Calculations on scandium-doped HfO2, monoclinic P21/c polymorph, 6.25% cation-site substitution, 1.56% of O sites vacant as compensation (clamped to the polar phase's (111) plane at +3% biaxial strain, in its own lowest orientation, one quasi-random Hf30Sc2O63 cell) with DFT (r2SCAN) (remark: not checked against measurements) yield a mean static permittivity (at fixed strain) of 18.7, a static permittivity normal to the film (at fixed strain, with its long axis at about 55° to the film's normal, its twofold axis at about 55° to the film's normal and the normal within its obtuse angle) of 18.7, a mean optical permittivity of 4.62, a lowest principal static permittivity (at fixed strain) of 15.4, a middle principal static permittivity (at fixed strain) of 19.3 and a highest principal static permittivity (at fixed strain) of 21.4.